DFT results

HgSTe3Zn3 (space group Amm2) | GGA-PBEsol (remark: doubtful: the gap is so narrow that the bands may be crossed or inverted) | calculated band gap 0.1 eV
Ca2CoCuO4 (space group Cmmm) | r²SCAN+rVV10 (remark: doubtful: the gap is so narrow that the bands may be crossed or inverted) | calculated band gap 0.1 eV
As4CdGeIn2 (space group I-42m), (100)-oriented surface, 6.0 Å thick layer | HSE | calculated band gap 1.0 eV
Ni2RhSc4 (space group R-3m), (0001)-oriented surface, 21.6 Å thick layer | HSE | calculated band gap 0.0 eV
Hf3O8Si (space group Immm) | GGA-PBEsol | calculated band gap 2.7 eV
diamond cubic Si, (311)-oriented surface, d_slab = 9.8 Å, hydrogen termination | HISS | calculated band gap 2.2 eV [experiment: bulk Si (cubic, Fd-3m): band gap 1.12 eV (298 K)]
Pd4Rh (space group R-3m), (10-11)-oriented surface, 7.1 Å thick layer | HSE | calculated band gap 0.0 eV
AgAu4Pd4, thin film exposing the (100) face, thickness t ≈ 8 Å (ordered-cell indices) | HSE | calculated band gap 0.0 eV
Pd3Pt4 (space group Immm) | GGA-PBEsol | calculated band gap 0.0 eV
At6Cs2Po (space group Fm-3m) | HISS | calculated band gap 1.9 eV
MgZn2Te3 (space group Cc) | r²SCAN | calculated band gap 2.1 eV
Bi2PdY (space group P4/nmm), (100)-oriented surface, 6.9 Å thick layer | r²SCAN | calculated band gap 0.0 eV
CaCu2Si (space group R-3m), (10-10)-oriented surface, 4.7 Å thick layer | HSE | calculated band gap 0.0 eV
Ag6Al, thin film exposing the (101) face, ~9 Å thick ({771} of the parent cubic lattice), outermost Ag replaced by Cu | HISS | calculated band gap 0.0 eV
Bi3GaS3Te2Se (space group Pm) | r²SCAN50 | calculated band gap 3.1 eV
HfSeTe (space group Pm), 2D form, 1 monolayer | HSE06+D3(BJ) (remark: doubtful) | calculated band gap 0.3 eV
BMg3N3 (space group P4/mmm), (110)-oriented surface, 4.4 Å thick layer | HSE12s | calculated band gap 2.0 eV
Co3IrRu (space group Imm2), (010)-oriented surface, 5.3 Å thick layer | vdW-DF-cx | calculated band gap 0.0 eV
Ge2LaNiZn (space group I-4m2), (100)-oriented surface, 4.1 Å thick layer | r²SCAN+rVV10 | calculated band gap 0.0 eV
Sb2Se2Te (space group Cm) | r²SCAN+D3(BJ) | calculated band gap 0.5 eV
MoW3Rh8 (space group Cm) | r²SCAN | calculated band gap 0.0 eV
Ga2Mn3Zn2 (space group C2/m), (100)-oriented surface, 4.5 Å thick layer | GGA-PBEsol | calculated band gap 0.0 eV
Br2CY2 (space group R-3m), 2D form, 2L | r²SCAN+D3(BJ)-ATM | calculated band gap 1.2 eV
Ir5V (space group Cmmm), (100)-oriented surface, 5.7 Å thick layer | vdW-DF-C09 | calculated band gap 0.0 eV